Simulation summary

| Compound | Symmetry | Method | Result |
|---|---|---|---|
| Au₂Mg₅Sr | Immm | r²SCAN | reflectance (450 nm) 71 %; reflectance (550 nm) 75 %; reflectance (633 nm) 74 %; reflectance (650 nm) 74 % |
| CaNiSi₂ | Cmcm | r²SCAN | elastic constant (C11) 159 GPa; elastic constant (C12) 66.3 GPa; elastic constant (C13) 37.8 GPa; elastic constant (C22) 177 GPa; elastic constant (C23) 90.7 GPa; elastic constant (C33) 204 GPa |